crystal; symmetry; system; functional; remark; result
a-Al2O3 (7.2 OH/nm²); -; "reaction O-H* + Mo(NMe2)4 → O-Mo(NMe2)3* + HNMe2 (Mo(NMe2)4 = tetrakis(dimethylamido)molybdenum) at a full inhibitor layer of bis(dimethylamino)dimethylsilane (bound by SiMe2(NMe2)2 + H* → SiC4H12N* + C2H7N; 1.8 per nm²), 1.11 nm² slab cell, gas phase at 10 Pa"; transition-state theory on HSE06-D3(BJ)//r2SCAN+rVV10; "not checked against measurements; from a constrained structure, not a true saddle; its electronic state is in doubt; one patch of a glass that a learned potential made; the slab has a lower form; with estimated vibrations"; base-10 logarithm of the reverse rate coefficient in s⁻¹ at 250 °C 12.3
Mg in place of Al at the 180° domain wall on (11-20) in wurtzite AlN; -; the armchair inversion boundary, charge -1, one defect per 107 Å² of wall, wall moving held flat; PBEsol on r2SCAN+rVV10 geometries; not checked against measurements; DW migration barrier, defect-free, same wall area 1.873 eV
amorphous In-Ga-Zn oxide (In:Ga:Zn = 4:1:1); -; "O atom (bonded to 3 In; 3.13 Å from the defect) at an O vacancy holding two H (charge 0; as two H on metals; the missing O was bonded to 3 In and 1 Ga; nearest metals In at 2.2 Å, In at 2.2 Å, In at 2.2 Å, Ga at 2.3 Å and In at 3.1 Å)"; HSE06 on r2SCAN geometries; "such values missed their lab check; a learned potential made the glass"; ¹⁷O quadrupole coupling constant (C_Q) 5.88 MHz
isolated neutral Mg–Os diatomic system; -; lowest electronic state found, unrestricted calculation; scalar-relativistic r2SCAN; -; "⟨S²⟩ value at R = 0.6 Å 0.00; ⟨S²⟩ value at R = 0.7 Å 1.83; ⟨S²⟩ value at R = 0.8 Å 1.72; ⟨S²⟩ value at R = 0.9 Å 0.57; ⟨S²⟩ value at R = 1 Å 0.00; ⟨S²⟩ value at R = 1.1 Å 0.00"
Si; Fd-3m; interstitial F at the 30° Shockley partial, Burgers vector 1/6⟨112⟩, line along ⟨110⟩, glide plane (111), core structure: glide set, with its core atoms paired along the line, one defect per 15.4 Å of line; HSE06 on r2SCAN geometries; the same calculation in r2SCAN missed its lab check; "dislocation binding energy with the Fermi level at the middle of the band gap, positive if attractive, defect charge +1 in the bulk and -1 at the dislocation core 0.77 eV; binding energy to the dislocation in charge state +1 (positive = attractive) 0.77 eV; binding energy to the dislocation in charge state -1 (positive = attractive) 1.28 eV"
interstitial H in amorphous In-Ga-Zn-O with an In:Ga:Zn atomic ratio of 1:3:6; -; -; DD-PBE0; "a learned potential made the glass; the activation energy is too high, to judge by measurements"; σ(Em) for long-range migration from the deepest site, over samples, q = +1 0.08 eV
the hcp Ru(0001) / Si-terminated fluorite CoSi2(111) junction; -; listed from the bottom up, matched at 13:7 surface cells, strained by up to 1%, each crystal's close-packed rows turned from the last one's by 5°; r2SCAN; an idealized interface; "interlayer distance, lower Ru to upper CoSi2 1.89 angstrom; nearest-neighbour Ru–Si distance from the lower Ru to the upper CoSi2 2.28 angstrom; nearest-neighbour Ru–Co distance from the lower Ru to the upper CoSi2 2.70 angstrom"
gaseous Rh(SiH3)(CO); -; name: carbonyl(silyl)rhodium; ωB97X-D3(BJ); -; "Rh partial atomic charge (Hirshfeld) 0.17 e; Hirshfeld charge of the silyl group -0.07 e; Hirshfeld (stockholder) charge of bound CO -0.10 e"
amorphous In2O3; -; O atom (neighbours In at 2.05 Å (which has 6 O), In at 2.11 Å (6 O), In at 2.20 Å (6 O), In at 2.23 Å (6 O)), defect-free, quenched sample 4, 1 eV broadening, energy scale calibrated to ZnO's measured peak; LAK with a full core hole on r2SCAN geometries; "not checked against measurements; a learned potential made the glass"; "σ_peak (O K-edge absorption, 1st of 3 peaks) 0.99 Mb; O K-edge XAS peak cross-section (peak 2 of 3) 0.93 Mb; O K-edge XAS peak height (absolute cross section, 3rd of 3 peaks) 0.86 Mb"
amorphous HfO2 with 6.7 OH per nm²; -; "reaction O-H* + Ru(tmm)(CO)3 → O-Ru(CO)3(tmm·H)* (Ru(tmm)(CO)3 = tricarbonyl(trimethylenemethane)ruthenium) at a full inhibitor layer of acetylacetone (enol) (bound by Hacac + OH* → C5H7O2* + H2O; 3.3 per nm²), less one molecule per cell,, 1.19 nm² cell, gas at 10 Pa"; transition-state theory on ωB97M-V//r2SCAN+rVV10; "not checked against measurements; a higher saddle may lie on the way; an unconfirmed saddle; one patch of a glass that a learned potential made; with estimated vibrations"; lg(k/s⁻¹) for the reaction starting from the adsorbed state, 250 °C -6.5
bare Ru(0001); -; "HfI4 adsorbed on a full inhibitor layer of ethanol (bound by EtOH → C2H5O* + ½ H2; 5.7 per nm²), less one molecule per cell,, 1.57 nm² cell"; r2SCAN+rVV10; "not checked against measurements; it binds more strongly between the inhibitors"; molecular adsorption energy (negative if bound) -0.49 eV
the reaction SiHI* → SiI* + H* on Si-terminated hexagonal MoSi2(10-11); -; -; RPBE//rev-vdW-DF2; "the surface itself rearranges; no saddle was found on the path; the top lies below the separated reactants or products"; top of the proposed energy profile, referenced to the adsorbed reactant -0.03 eV